First-principles data

An Er atom occupying a Ge lattice site in α-GeSe was studied in r²SCAN+rVV10, where its distance from the Er atom to its nearest neighbour, Se (charge +1) equals 2.84 Å and its displacement of the Er atom from the lattice site (charge +1) equals 0.61 Å.